Q: What does HSE06 hybrid DFT give for tetragonal RuSrPF (space group P4/nmm, No. 129) (remark: doubtful: it includes the strain energy of another functional's geometry)?
A: The formation energy from the elements is -2.2 eV/atom.

Task: estimate the r2SCAN meta-GGA result for tetragonal Zn4Au5Hf (space group P4/mmm, No. 123).
Answer: formation energy from the elements -0.3 eV/atom

Task: estimate the HSE06 hybrid DFT result for orthorhombic Pb3Sn4InCo4 (space group Amm2, No. 38) (remark: doubtful: it includes the strain energy of another functional's geometry).
Answer: formation energy from the elements 0.3 eV/atom

Task: estimate the GGA-PBEsol result for SrCaAuO2Cl (space group P2/m).
Answer: formation energy from the elements -2.2 eV/atom

Q: What does DFT-LDA give for BaTa2O6 (space group P-31m)?
A: The formation energy from the elements is -3.3 eV/atom.

Task: estimate the HSE06 hybrid DFT result for tetragonal MoNiB (space group P4/nbm, No. 125) (remark: doubtful: it includes the strain energy of another functional's geometry).
Answer: formation energy from the elements -0.2 eV/atom

Task: estimate the rVV10 result for tetragonal TaHfSe (space group P4/nmm, No. 129).
Answer: formation energy from the elements -0.7 eV/atom

Q: What does GGA-PBEsol give for trigonal Ni3Ir2Ru5 (space group P3m1, No. 156)?
A: The formation energy from the elements is 0.0 eV/atom.

Q: What does r2SCAN meta-GGA give for orthorhombic AlHg2KS4 (space group I222, No. 23)?
A: The formation energy from the elements is -0.9 eV/atom.

Task: estimate the rev-vdW-DF2 result for tetragonal InCu8 (space group I4/mmm, No. 139) (remark: doubtful: it includes the strain energy of another functional's geometry).
Answer: formation energy from the elements 0.0 eV/atom

Q: What does WC give for Sc3PdPt2Sn3 (space group P-62m)?
A: The formation energy from the elements is -1.0 eV/atom.

Q: What does r2SCAN meta-GGA give for tetragonal RhPtLaGe2 (space group P4/nmm, No. 129)?
A: The formation energy from the elements is -1.0 eV/atom.